Compound	Space group	Method	Remark	Net magnetic moment [μB/atom]
MgCd4Te5	I-4, no. 82	DFT-r2SCAN	-	0.0
Na7Sr8CaMn8H48	F222, no. 22	DFT-r2SCAN	the magnetic order is undecided	0.2
Fe5Pt3	Cmmm, no. 65	DFT-PBEsol	-	1.8
Mg2CdS3	Cc, no. 9	r2SCAN+rVV10	-	0.0